Computed values

| Compound | Case | Method | Remark | Result |
|---|---|---|---|---|
| H-covered diamond(001)-2×1 | reaction CH3(g) + H* → CH4(g) (abstraction by a radical) at a surface C atom, 1.01 nm² cell | transition-state theory on r2SCAN+rVV10 | this method missed its lab check on barriers | log10 of the rate of crossing the barrier in s⁻¹ (from the gas at 1 Torr, per free site, 700 °C) 2.1; log10 of the rate of crossing the barrier in s⁻¹ (from the gas at 1 Torr, per free site, 900 °C) 2.5; log10 of the rate of crossing the barrier in s⁻¹ (from the gas at 1 Torr, per free site, 1100 °C) 2.8 |
| Ge(100)-(2×1), with one H on each dimer atom | etch step (*Ge)2(*GeH)GeF + HCl(g) → (*Ge)(*GeH)GeClF + *GeH (HCl breaking the Ge-Ge back bond), 1.28 nm² cell | transition-state theory on HSE06-D3(BJ)//r2SCAN+rVV10 with a ωB97M-V cluster correction | r2SCAN+rVV10 missed its lab check on barriers | log10 of the rate of crossing the barrier in s⁻¹ (from the gas at 1 Torr, per free site, 25 °C) -19.3; log10 of the rate of crossing the barrier in s⁻¹ (from the gas at 1 Torr, per free site, 250 °C) -9.7; log10 of the rate of crossing the barrier in s⁻¹ (from the gas at 1 Torr, per free site, 600 °C) -4.5; log10 of the rate constant of crossing the barrier in s⁻¹ (from the adsorbed state, 25 °C) -16.0; log10 of the rate constant of crossing the barrier in s⁻¹ (from the adsorbed state, 250 °C) -3.7; log10 of the rate constant of crossing the barrier in s⁻¹ (from the adsorbed state, 600 °C) 2.8 |